First-principles data

C₈H₂₄MnN₂Se₁₀Sn₄ in I4̄ by r²SCAN+rVV10 → manganese electric field gradient (Vzz) 3.72 ×10²¹ V/m², electric field gradient asymmetry η at the manganese nucleus 0.00, magnitude of CQ(Mn) 29.7 MHz, highest nuclear quadrupole resonance frequency of manganese 8.90 MHz, tin electric field gradient (Vzz) -7.24 ×10²¹ V/m², electric field gradient asymmetry η at the tin nucleus 0.31